FeCl3 (P312, no. 149), nanosheet, 1 monolayer by rev-vdW-DF2 => cleavage energy 0.21 J/m2